DFT results

Crystal  Space group  Functional  Result
NbCd$_{3}$  Pm$\bar{3}$m, cubic  r²SCAN  interband contribution to ε$_{2}$ at 3 eV 11; interband contribution to ε$_{2}$ at 5 eV 21
FeRhPtCu  F-43m  r²SCAN  interband contribution to ε$_{2}$ at 0.5 eV 22; interband contribution to ε$_{2}$ at 0.75 eV 23; interband contribution to ε$_{2}$ at 1 eV 38; interband contribution to ε$_{2}$ at 1.25 eV 47; interband contribution to ε$_{2}$ at 1.5 eV 31; interband contribution to ε$_{2}$ at 2 eV 36
NiPd$_{4}$Al$_{5}$  P4/mmm, tetragonal  r²SCAN  interband contribution to ε$_{2}$ at 3 eV 9.7; interband contribution to ε$_{2}$ at 5 eV 5.9
Ti$_{5}$Ge$_{2}$Sb$_{2}$  Cmce, orthorhombic  r²SCAN  interband contribution to ε$_{2}$ at 0.5 eV 65; interband contribution to ε$_{2}$ at 0.75 eV 48; interband contribution to ε$_{2}$ at 1 eV 35; interband contribution to ε$_{2}$ at 1.25 eV 24; interband contribution to ε$_{2}$ at 1.5 eV 20; interband contribution to ε$_{2}$ at 2 eV 13
Zr$_{2}$Ni$_{2}$Ga  P4/mbm, tetragonal  r²SCAN  interband contribution to ε$_{2}$ at 0.5 eV 64; interband contribution to ε$_{2}$ at 0.75 eV 39; interband contribution to ε$_{2}$ at 1 eV 35; interband contribution to ε$_{2}$ at 1.25 eV 40; interband contribution to ε$_{2}$ at 1.5 eV 27; interband contribution to ε$_{2}$ at 2 eV 21
Sc3Pd4In2  P-3m1  r²SCAN  interband contribution to ε$_{2}$ at 3 eV 12; interband contribution to ε$_{2}$ at 5 eV 9.1
Y2MgCoC  P4/mmm  r²SCAN  interband contribution to ε$_{2}$ at 0.5 eV 57; interband contribution to ε$_{2}$ at 0.75 eV 35; interband contribution to ε$_{2}$ at 1 eV 21; interband contribution to ε$_{2}$ at 1.25 eV 18; interband contribution to ε$_{2}$ at 1.5 eV 19; interband contribution to ε$_{2}$ at 2 eV 15
Zr$_{3}$Ni$_{3}$Zn  Cmcm, orthorhombic  r²SCAN  interband contribution to ε$_{2}$ at 3 eV 14; interband contribution to ε$_{2}$ at 5 eV 7.2
CaZn$_{2}$Ga$_{3}$  Immm, orthorhombic  r²SCAN  interband contribution to ε$_{2}$ at 3 eV 13; interband contribution to ε$_{2}$ at 5 eV 4.4
Ba$_{3}$Zn$_{8}$Ga$_{3}$  C2/m, monoclinic  r²SCAN  interband contribution to ε$_{2}$ at 0.5 eV 63; interband contribution to ε$_{2}$ at 0.75 eV 43; interband contribution to ε$_{2}$ at 1 eV 35; interband contribution to ε$_{2}$ at 1.25 eV 28; interband contribution to ε$_{2}$ at 1.5 eV 26; interband contribution to ε$_{2}$ at 2 eV 23
Y$_{3}$Au$_{4}$Zn$_{7}$  C2/m, monoclinic  r²SCAN  interband contribution to ε$_{2}$ at 3 eV 9.7; interband contribution to ε$_{2}$ at 5 eV 7.7
SrRh$_{2}$P$_{4}$  I4/mmm, tetragonal  r²SCAN  interband contribution to ε$_{2}$ at 0.5 eV 62; interband contribution to ε$_{2}$ at 0.75 eV 21; interband contribution to ε$_{2}$ at 1 eV 11; interband contribution to ε$_{2}$ at 1.25 eV 8.8; interband contribution to ε$_{2}$ at 1.5 eV 8.0; interband contribution to ε$_{2}$ at 2 eV 11
LaSb$_{2}$P  Pm, monoclinic  r2SCAN+rVV10  interband contribution to ε$_{2}$ at 0.5 eV 60; interband contribution to ε$_{2}$ at 0.75 eV 47; interband contribution to ε$_{2}$ at 1 eV 33; interband contribution to ε$_{2}$ at 1.25 eV 25; interband contribution to ε$_{2}$ at 1.5 eV 24; interband contribution to ε$_{2}$ at 2 eV 18
ordered Sn$_{0.5}$Ge$_{0.5}$P  Ima2, orthorhombic  r²SCAN  interband contribution to ε$_{2}$ at 0.5 eV 33; interband contribution to ε$_{2}$ at 0.75 eV 10; interband contribution to ε$_{2}$ at 1 eV 6.4; interband contribution to ε$_{2}$ at 1.25 eV 5.1; interband contribution to ε$_{2}$ at 1.5 eV 6.7; interband contribution to ε$_{2}$ at 2 eV 16
Sc$_{2}$Ga$_{8}$Al  P4/mmm, tetragonal  r²SCAN  interband contribution to ε$_{2}$ at 0.5 eV 92; interband contribution to ε$_{2}$ at 0.75 eV 72; interband contribution to ε$_{2}$ at 1 eV 64; interband contribution to ε$_{2}$ at 1.25 eV 54; interband contribution to ε$_{2}$ at 1.5 eV 45; interband contribution to ε$_{2}$ at 2 eV 36
Sc$_{4}$Au$_{3}$Al  R$\bar{3}$m, rhombohedral  r²SCAN  interband contribution to ε$_{2}$ at 0.5 eV 63; interband contribution to ε$_{2}$ at 0.75 eV 41; interband contribution to ε$_{2}$ at 1 eV 23; interband contribution to ε$_{2}$ at 1.25 eV 17; interband contribution to ε$_{2}$ at 1.5 eV 14; interband contribution to ε$_{2}$ at 2 eV 14